Simulation summary

At the r2SCAN+rVV10 level, ZrTi₂Se₆ (space group R3̄) shows a mean density of states in a window of roughly ±0.2 eV centred on EF of 0.126 states/eV per atom.

According to DD-r2SCANH, Te₂SeSO₈ (space group Cm) (+2% biaxial strain parallel to (010)) has a calculated min. direct gap of 5.378 eV.